## (101) surface of α-cristobalite SiO2 with a single-silanol density of 4.9 nm⁻², N atom (in C10H26MoN3O; bonded to C and Mo) of the adsorbed product of the step O-Mo(NtBu)2(NMe2)* + H2O → O-Mo(NtBu)(NHtBu)(NMe2)(OH)* (earlier: Mo(NtBu)2(NMe2)2 binds at O-H and loses NMe2 as HNMe2), adsorbate coverage of 0.61 per nm²
r²SCAN+rVV10 results
remark: the product may have lower forms
r(N-C): 1.44 angstrom
r(N-Mo): 1.73 angstrom
height h above the top non-H atom of the adsorbate-free slab: 2.3 angstrom